DFT results

dissociation of SiHN(C(CH3)(NCH3))(CH3)* into Me-amd* and SiH* on Co(0001), Me-amd: N,N'-dimethylacetamidinate | rev-vdW-DF2 | N-Si distance in the transition state (breaking bond) 2.60 Å | magnitude of the transition state's imaginary frequency (rigid slab) 89 cm-1 | net Bader charge on the adsorbate in the transition state -0.08 e | zero-point correction to the forward barrier -0.03 eV